{"formula": "stannite copper manganese tin sulfide", "sg": "I-42m", "xc": "MACE-MPA-0 (machine-learned potential)", "atomic volume [Å3/atom]": 21}